Computed values

In4SeS3 [P1], -1.5% biaxial strain in the (001) plane / r2SCAN+D3(BJ) / mh* (harmonic average over directions): 0.360 m0 / strain-induced change in total energy: 2.277 meV/atom / mean in-plane normal stress in the tension-positive convention: -0.944 GPa
YSc2In2N5 [Imm2] / GGA-PBE (remark: doubtful) / mh* (harmonic average over directions): 0.403 m0
HfSiO4 [P63mc] / r²SCAN (remark: doubtful) / mh* (harmonic average over directions): 2.172 m0
YNbO4 [I-4m2] / GGA-PBE / mh* (harmonic average over directions): 2.848 m0
Mg3Zn5O8 [P3m1] / GGA-PBE / mh* (harmonic average over directions): 0.908 m0
WMoSe2Te2 [P3m1], at 1 GPa / PBE+D3(BJ) / mh* (harmonic average over directions): 1.011 m0
Cu2InGaO4 [C2/m], -1% uniaxial strain along [001] / GGA-PBEsol (remark: doubtful) / mh* (harmonic average over directions): 2.394 m0
rhombohedral Ga₅PAs₄ [R3m] / GGA-PBE / mh* (harmonic average over directions): 0.100 m0
ScSn2TaO6 [Pmm2] / DFT-LDA / mh* (harmonic average over directions): 0.532 m0
cubic SnS₂ (stannic sulfide) [Fd3̄m], under uniaxial strain of +0.8% in the [111] direction / GGA-PBEsol / mh* (harmonic average over directions): 0.814 m0 / strain-induced change in total energy: 0.339 meV/atom / tension-positive uniaxial stress: 0.644 GPa
Ga4Al2P5As [Pmm2], -1.5% uniaxial strain along [010] / GGA-PBEsol / mh* (harmonic average over directions): 0.234 m0 / strain-induced change in total energy: 1.916 meV/atom / tension-positive uniaxial stress: -1.999 GPa
beta-trisilicon tetranitride, -0.75% (101̄0) biaxial strain / WC / mh* (harmonic average over directions): 0.982 m0